Computed values

| Formula | System | Method | Shortest Sn-Sn internuclear distance in the cluster [Å] | Shortest distance to a surface Se atom [Å] | Total Bader charge of the cluster [e] | Hirshfeld-partitioned net spin moment on the supported cluster [Bohr magnetons] | Cluster–substrate binding energy excluding the relaxation of the detached cluster (positive = bound) [eV] |
|---|---|---|---|---|---|---|---|
| Sn3 cluster adsorbed on monolayer MoSe2 | lowest flat-lying form | r2SCAN+rVV10 | 3.00 | 2.71 | 0.40 | 0.0 | 1.36 |